Crystal; Symmetry; Theory; Density ρ [g/cm3]; Energy relative to competing phases [meV atom⁻¹]; Cohesion energy [eV/atom]; Fermi-level density of states [per eV per atom]
LaIr3B2; P6/mmm; r2SCAN+rVV10; 14.82; 29; 7.31; 0.31
SrNiP; P6_3/mmc, no. 194; r2SCAN meta-GGA; 4.95; 53; 4.23; 0.68